Computed values

According to DFT-r2SCAN, BaCaZnSe3 (Cm) has an atomic volume of 28.7 A^3/atom.